Computed values

Compound & Case & Theory & Remark & Result \\
\hline
cyclo[C(CF$_3$)CHC(CF$_3$)OSiHO]_ads → cyclo[C(CF$_3$)CHC(CF$_3$)OSiO]_ads + H_ads at the iridium (111) surface & - & optB88-vdW//rev-vdW-DF2 & the same calculation in rev-vdW-DF2 missed its lab check; the saddle is mainly another motion than the bond's breaking & transition-state energy relative to the adsorbed reactant 0.75 eV \\
reaction Rh(hfac)(CO)2* → Rh(CO)2* + hfac* on Rh(111) precovered with 5.7 CO per nm² & 1.57 nm² cell, hfac: hexafluoroacetylacetonate & rev-vdW-DF2 & this method missed its lab check on clean surfaces' barriers; the barrier may be too high, as the path starts above the reactants' lowest state & transition-state energy relative to the adsorbed reactant 0.89 eV; saddle-point energy with respect to the gaseous reactant -1.58 eV; transition-state destabilisation relative to the clean surface, both energies referenced to the gas (positive = less stable) 0.94 eV \\
reaction Ru(C6H6)(tmm)* → Ru(CH2C(CH)CH2)(C6H6)* + H* on Ru(0001) precovered with 3.1 tmm per nm² & 1.59 nm² cell, tmm: trimethylenemethane & RPBE//rev-vdW-DF2 & the reactant is unbound in this method, so this means little & transition-state energy relative to the adsorbed reactant 3.23 eV \\
elementary step MoO$_2$Cl$_2$* → MoOCl$_2$* + O* on CH$_3$-covered Mo(321) with 7.2 preadsorbed CH$_3$ per nm² & 1.11 nm² surface supercell & rev-vdW-DF2 & this method missed its lab check on clean surfaces' barriers; the layer rearranges into a higher form than its reference, and a lower one may exist; the saddle has no imaginary mode on a rigid slab; the search may have missed a lower arrangement of the layer & transition-state energy relative to the adsorbed reactant 0.42 eV \\
reaction TiCp2* → Ti(Cp)* + (Cp)* on Si-terminated TiSi(210) (axes b < c < a) & - & r²SCAN+rVV10//rev-vdW-DF2 & the same calculation in rev-vdW-DF2 missed its lab check; the surface itself rearranges; DFT didn't follow the whole path & transition-state energy relative to the adsorbed reactant 0.83 eV \\
the reaction SiClI3* → SiI3* + Cl* on Co/Si-terminated CoSi2(110) & - & r²SCAN+rVV10//rev-vdW-DF2 & the same calculation in rev-vdW-DF2 missed its lab check; a lower path, on which other bonds change too, may exist & transition-state energy relative to the adsorbed reactant 0.73 eV; saddle-point energy with respect to the gaseous reactant -0.51 eV \\
the reaction CCCHCC* → CCHCC* + C* on Al/Ru-terminated RuAl(110) & - & rev-vdW-DF2 & this method missed its lab check & transition-state energy relative to the adsorbed reactant 1.62 eV \\
AlH(CH$_3$)$_2$* → AlH(CH$_3$)* + CH$_3$* on CH$_2$CHCH$_2$-precovered (3.2 nm⁻²) Al/Ni-terminated NiAl(110) & 0.94 nm² surface supercell & r²SCAN+rVV10//rev-vdW-DF2 & the same calculation in rev-vdW-DF2 missed its lab check on clean surfaces' barriers; the saddle has no imaginary mode on a rigid slab & transition-state energy relative to the adsorbed reactant 0.43 eV; activation energy of the reverse reaction from the separately adsorbed products 0.34 eV; saddle-point energy with respect to the gaseous reactant -1.65 eV; transition-state destabilisation relative to the clean surface, both energies referenced to the gas (positive = less stable) 0.12 eV \\
splitting of CHCHCHCC* into CHCHCC* and CH* on the Ni$_2$Al$_3$(10$\bar{1}$1) surface with aluminum as the outermost layer & - & optB88-vdW//rev-vdW-DF2 & the same calculation in rev-vdW-DF2 missed its lab check & transition-state energy relative to the adsorbed reactant 1.56 eV \\
OH* dissociation to H* + O* on Al-terminated ZrAl$_3$(110) (D0₂₃ structure) & - & rev-vdW-DF2 & this method missed its lab check & transition-state energy relative to the adsorbed reactant 0.93 eV \\
reaction Si3H8* → SiH3SiHSiH3* + H* on Si-terminated IrSi(011) (axes b < a < c) precovered with 2.5 CH2CHCH2 per nm² & 1.57 nm² surface supercell & optB88-vdW//rev-vdW-DF2 & the same calculation in rev-vdW-DF2 missed its lab check on clean surfaces' barriers; it may split as it lands; the layer rearranges into a higher form than its reference, and a lower one may exist & transition-state energy relative to the adsorbed reactant 1.05 eV \\
reaction AlH2(acac)* → AlH(acac)* + H* on Al/Cu-terminated θ-CuAl2(101) & acac: acetylacetonate & r²SCAN+rVV10//rev-vdW-DF2 & the same calculation in rev-vdW-DF2 missed its lab check; the surface itself rearranges & transition-state energy relative to the adsorbed reactant 0.11 eV; saddle-point energy with respect to the gaseous reactant -1.75 eV \\
adsorbed CC(O)CHC(C)O → adsorbed CCCHC(C)O + adsorbed O on η2-CuAl(001) with Al/Cu termination, lattice axes labelled so that b < c < a & - & optB88-vdW//rev-vdW-DF2 & the same calculation in rev-vdW-DF2 missed its lab check; the surface itself rearranges & transition-state energy relative to the adsorbed reactant 0.77 eV \\
MoOBr* → MoBr* + O* on the Mo/Si-terminated (110) surface of tetragonal MoSi$_2$ & - & RPBE//rev-vdW-DF2 & the saddle has no imaginary mode on a rigid slab & transition-state energy relative to the adsorbed reactant 1.36 eV \\